Simulation summary

tetragonal ordered TiSi₀.₅Sn₀.₅ [No. 119] by HSE06 → bulk modulus 135 GPa
CsH2As [C2] by PET-MAD-S 1.6+D3(BJ) (machine-learned potential) → bulk modulus 13 GPa
hexagonal ordered Ba₂.₅Sr₀.₅BPO₃ [No. 187] by GGA-PBEsol → bulk modulus 49 GPa
trigonal CaRu₂O₆ [No. 162] by r²SCAN → bulk modulus 109 GPa